Computed values

With PW91, we obtain for Ba2Ag2PBi (space group P-6m2) a theoretical bandgap of 0.00 eV.
Calculations on TiWAl2 (space group Pmmm) with PBE+SOC yield a theoretical bandgap of 0.00 eV.
Calculations on Ta3Ge4Si2 (space group C222) (+1% uniaxial strain along [001]) with r²SCAN yield a theoretical bandgap of 0.00 eV.
Calculations on ZnAl2SnO6 (space group P-3m1) (-2% biaxial strain in the (0001) plane) with B3LYP yield a theoretical bandgap of 0.78 eV.
Calculations on AuHO (space group Aem2) (-2.4% biaxial strain in the (100) plane) with GW (G0W0@PBEsol) (remark: doubtful: the step to a band edge, which was taken from another method's bands, may not hold here) yield a theoretical bandgap of 0.78 eV.
Calculations on Al5Cu3 (space group Pm) (-3.6% biaxial strain in the (001) plane) with WC yield a theoretical bandgap of 0.00 eV.
Calculations on ordered W0.25Mo0.75S2 (space group Pmm2) (+1% biaxial strain in the (010) plane) with rev-vdW-DF2 yield a theoretical bandgap of 0.74 eV.
Calculations on LaKSiS4 (space group P21/m) (+1.2% biaxial strain in the (001) plane) with vdW-DF-C09 yield a theoretical bandgap of 2.43 eV.